Simulation summary

At the r2SCAN meta-GGA level, AgSbTe<sub>2</sub> (010) [C2/m] (thickness t = 4.3 Å) shows an electron affinity of 3.57 eV.